Simulation summary

## GaAs1−xSbx (x = 0.3125)/AlAs1−xSbx (x = 0.25) heterojunction, coherently strained to (001)-oriented AlAs0.75Sb0.25
HSE06 with spin–orbit coupling results
barrier height for electrons going from GaAs0.6875Sb0.3125 to AlAs0.75Sb0.25: 0.249 eV
barrier height for holes going from GaAs0.6875Sb0.3125 to AlAs0.75Sb0.25: 0.549 eV
computed energy gap of GaAs0.6875Sb0.3125: 0.821 eV
computed energy gap of AlAs0.75Sb0.25: 1.620 eV

## In0.375Al0.5625Ga0.0625As0.25Sb0.75/In0.8125Ga0.1875As0.75Sb0.25 heterojunction, coherently strained to (001)-oriented GaSb
HSE06 with spin–orbit coupling results
barrier height for electrons going from In0.375Al0.5625Ga0.0625As0.25Sb0.75 to In0.8125Ga0.1875As0.75Sb0.25: -1.049 eV
barrier height for holes going from In0.375Al0.5625Ga0.0625As0.25Sb0.75 to In0.8125Ga0.1875As0.75Sb0.25: 0.107 eV
computed energy gap of In0.375Al0.5625Ga0.0625As0.25Sb0.75: 1.095 eV
computed energy gap of In0.8125Ga0.1875As0.75Sb0.25: 0.153 eV

## Si1−xGex (x = 0.75)/Si0.71875Ge0.25Sn0.03125 heterojunction, coherently strained to (001)-oriented Si0.25Ge0.75
HSE06 with spin–orbit coupling results
barrier height for electrons going from Si0.25Ge0.75 to Si0.71875Ge0.25Sn0.03125: -0.417 eV
barrier height for holes going from Si0.25Ge0.75 to Si0.71875Ge0.25Sn0.03125: 0.260 eV
computed energy gap of Si0.25Ge0.75: 0.925 eV
computed energy gap of Si0.71875Ge0.25Sn0.03125: 0.768 eV

## In0.375Al0.125Ga0.5P/InxAl1−xP (x = 0.375) heterojunction, coherently strained to (001)-oriented GaAs
HSE06 with spin–orbit coupling results
barrier height for electrons going from In0.375Al0.125Ga0.5P to In0.375Al0.625P: -0.237 eV
barrier height for holes going from In0.375Al0.125Ga0.5P to In0.375Al0.625P: 0.274 eV
computed energy gap of In0.375Al0.125Ga0.5P: 2.104 eV
computed energy gap of In0.375Al0.625P: 2.141 eV

## GaAs/In0.4375Ga0.5625As0.4375P0.5625 on GaAs(001)
HSE06 with spin–orbit coupling results
barrier height for electrons going from GaAs to In0.4375Ga0.5625As0.4375P0.5625: -0.041 eV
barrier height for holes going from GaAs to In0.4375Ga0.5625As0.4375P0.5625: 0.176 eV
computed energy gap of GaAs: 1.304 eV
computed energy gap of In0.4375Ga0.5625As0.4375P0.5625: 1.439 eV

## indium phosphide/In0.4375Al0.5625As0.875P0.125 heterojunction, coherently strained to (001)-oriented InP
HSE06 with spin–orbit coupling results
barrier height for electrons going from InP to In0.4375Al0.5625As0.875P0.125: 0.351 eV
barrier height for holes going from InP to In0.4375Al0.5625As0.875P0.125: -0.140 eV
computed energy gap of InP: 1.384 eV
computed energy gap of In0.4375Al0.5625As0.875P0.125: 1.596 eV

## Al0.625Ga0.375As0.125Sb0.875/aluminum antimonide heterojunction, coherently strained to (001)-oriented GaSb
HSE06 with spin–orbit coupling results
barrier height for electrons going from Al0.625Ga0.375As0.125Sb0.875 to AlSb: 0.008 eV
barrier height for holes going from Al0.625Ga0.375As0.125Sb0.875 to AlSb: 0.123 eV
computed energy gap of Al0.625Ga0.375As0.125Sb0.875: 1.325 eV
computed energy gap of AlSb: 1.456 eV

## lead titanate/KNbxSb1−xO3 (x = 0.5) heterojunction, coherently strained to (001)-oriented SrTiO3
a dielectric-dependent hybrid with spin–orbit coupling results
remark: this method failed a lab check: barrier for electrons
barrier height for electrons going from PbTiO3 to KNb0.5Sb0.5O3: 0.945 eV

## β-Al0.5In0.25Ga1.25O3/β-AlIn0.5Ga0.5O3 on β-AlIn0.5Ga0.5O3(001)
a dielectric-dependent hybrid with spin–orbit coupling results
barrier height for electrons going from β-Al0.5In0.25Ga1.25O3 to β-AlIn0.5Ga0.5O3: -0.036 eV
computed energy gap of β-Al0.5In0.25Ga1.25O3: 5.037 eV
computed energy gap of β-AlIn0.5Ga0.5O3: 5.130 eV

## BiAlO3/yttrium orthoaluminate heterojunction, coherently strained to (001)-oriented BiAlO3
a dielectric-dependent hybrid with spin–orbit coupling results
remark: this method failed a lab check: barrier for electrons
barrier height for electrons going from BiAlO3 to YAlO3: 3.465 eV

## LaScO3/Ca0.5Pb0.5HfO3 on LaScO3(001)
a dielectric-dependent hybrid with spin–orbit coupling results
remark: this method failed a lab check: barrier for electrons
barrier height for electrons going from LaScO3 to Ca0.5Pb0.5HfO3: -0.755 eV

## Ca0.5Pb0.5HfO3/LaInO3 on LaInO3(001)
a dielectric-dependent hybrid with spin–orbit coupling results
remark: this method failed a lab check: barrier for electrons
barrier height for electrons going from Ca0.5Pb0.5HfO3 to LaInO3: -0.417 eV